First-principles data

According to r2SCAN meta-GGA, Co_Al in ordered In0.5Al0.5P [#115] has a Bader charge of the Co atom (defect charge +1) of 0.45 e, a Bader charge of the Co atom (defect charge -1) of 0.66 e and a Bader charge of the Co atom (defect charge -2) of 0.44 e.